Compound & System & Theory & Closest bonding distance of adsorbate S to surface Ir [Å] \\
\hline
BuSH adsorbed on Ir(111), with a quarter layer of O in fcc hollows (2×2) & coverage 0.98 per nm², intact & rev-vdW-DF2 & 2.36 \\